DFT results

Pt3Ni3Zr4Hf2Ge6 [P-4m2]; r2SCAN; atomic volume 18.1 Å³/atom
Co-Cu compound CoCu [P-6m2], (11-20) face, 4.9 Å thick film; PBEsol; γ_surf 2.30 J/m2
bcc iron, (111) face, 4.9 Å thick film; PBE; work function Φ 3.93 eV; vs experiment: work function 4.81 eV (bcc, single crystal, (111) face, photoemission)
TiPtSi2 (titanium platinum silicide) [Pmn21]; optB88-vdW; electronic density of states near the Fermi level (within about 0.2 eV) 0.430 states/eV per atom